We ran HSE06 on YAgSe2 (C2/m, No. 12) (on the lattice of YAgS2) and found that its calculated bandgap energy is 2.18 eV.